Computed values

We ran r²SCAN+SOC on In3Ga3As2Sb4 [C222] (1 + 1 superlattice) (remark: doubtful: it includes the strain energy of another functional's geometry) and found that its formation energy from the elements is 0.0 eV/atom.

We ran r2SCAN on ordered Ba0.5Sr0.5S3 [Pc, No. 7] (2/2 SL) (remark: doubtful: the cells may differ in a second way, such as a distortion that only some of them made, so their differences needn't come from the stated change) and found that its computed band gap is 1.5 eV.

We ran LDA on HfTiI5Br [Cm] (1 + 1 superlattice) (remark: doubtful: it includes the strain energy of another functional's geometry) and found that its formation energy from the elements is -1.3 eV/atom.

When NiFeZrHf [Amm2, No. 38] is calculated with PBEsol, the V/N is 16 Å³ per atom.

When a 2D slab of GaSe (two monolayers stacked with a 180° twist, selenium above selenium) is calculated with LDA, the computed lowest direct bandgap is 1.672 eV.

We ran PET-OMAD-S (machine-learned potential) on ordered Ba0.5Sr0.5Pb2 [P2/m, No. 10] (1/1 SL) (remark: doubtful: it relaxed to a cell whose proportions differ from the given one's by over 8%) and found that its Voigt–Reuss–Hill shear modulus is 12.11 GPa, its Young's modulus E in the Hill approximation is 31.96 GPa, its ν (Hill average) is 0.320, its longitudinal wave velocity of the polycrystalline aggregate is 2.346 km s⁻¹, its S-wave velocity of the polycrystalline material is 1.208 km s⁻¹ and its θ_D^el is 123.0 K.

When BiIn4Au4Sb [P-3m1, No. 164] (2/2 SL) is calculated with PBEsol, the mean density of states in a window of roughly ±0.4 eV centred on E_F is 0.428 states/eV per atom.

We ran HSE06 on GaPd2CaSr [C2, No. 5] (1/1 SL) (remark: doubtful: it includes the strain energy of another functional's geometry) and found that its formation energy from the elements is -0.8 eV/atom.

We ran PBEsol on W2NbTiC3 [Cm, No. 8] (1/1 SL) and found that its formation energy from the elements is -0.5 eV/atom.

When TiZrSi [Pma2, No. 28] (2/2 SL) is calculated with PBEsol, the mean density of states in a window of roughly ±0.4 eV centred on E_F is 0.813 states/eV per atom, the Voigt–Reuss–Hill shear modulus is 52.80 GPa, the Young's modulus E in the Hill approximation is 139.5 GPa, the ν (Hill average) is 0.321, the longitudinal wave velocity of the polycrystalline aggregate is 6.114 km s⁻¹ and the S-wave velocity of the polycrystalline material is 3.138 km s⁻¹.

When MnCoFe2Al8 [P4/mmm] (2 + 2 superlattice) is calculated with PBEsol, the formation energy from the elements is -0.4 eV/atom.

When TaNbNi3 [P4mm] (1 + 1 superlattice) is calculated with r2SCAN, the mean density of states in a window of roughly ±0.4 eV centred on E_F is 0.538 states/eV per atom.

We ran PBEsol on ordered Nb3Te0.5S0.5 [F4_132, No. 210] (2/2 SL) and found that its computed band gap is 0.0 eV.

When ZrNiCuAl [P-3m1] is calculated with optB86b-vdW, the mean density of states in a window of roughly ±0.4 eV centred on E_F is 0.557 states/eV per atom.

When Sc3LaP4 [Cmmm, No. 65] is calculated with PBEsol, the mean density of states in a window of roughly ±0.4 eV centred on E_F is 0.168 states/eV per atom.

When PtGe2 [Fm-3m, No. 225] is calculated with r2SCAN, the formation energy from the elements is -0.3 eV/atom.

We ran LDA on CdMnCs2Br6 [P-3m1, No. 164] (1/1 SL) and found that its V/N is 31 Å³ per atom.

When ordered Ba0.5Sr0.5O [P-3m1, No. 164] (2/2 SL) is calculated with HSE06, the computed band gap is 4.0 eV.

When Ni2ZrSiGe [I4mm, No. 107] (3/3 SL) is calculated with r2SCAN, the formation energy from the elements is -0.7 eV/atom.

We ran HSE06 on Rh3Ir3Pu2B4 [P6/mmm, No. 191] (1/1 SL) and found that its computed band gap is 0.0 eV.

We ran r²SCAN+SOC on ordered IrRh2Al1.5Ga1.5 [Pmmm, No. 47] (2/2 SL) and found that its mean density of states in a window of roughly ±0.4 eV centred on E_F is 0.352 states/eV per atom.

When Pt3Ni3Cu2Rh2Ta2 [R3m, No. 160] (1/1 SL) is calculated with HSE06, the mean density of states in a window of roughly ±0.4 eV centred on E_F is 0.563 states/eV per atom.

We ran PET-MAD-S 1.6 (machine-learned potential) on ordered TaTeSe1.5S1.5 [C2, No. 5] (2/2 SL) and found that its Voigt–Reuss–Hill shear modulus is 23.50 GPa, its Young's modulus E in the Hill approximation is 56.16 GPa, its ν (Hill average) is 0.195, its longitudinal wave velocity of the polycrystalline aggregate is 3.078 km s⁻¹, its S-wave velocity of the polycrystalline material is 1.895 km s⁻¹ and its θ_D^el is 215.5 K.

When Cu3CoCd2Mg2 [P4/mmm, No. 123] (2/2 SL) is calculated with r²SCAN-L (remark: doubtful: differences from other cells or methods may come from unequal k-meshes, smearings or other settings), the maximum site-projected spin moment is 1.420 μB.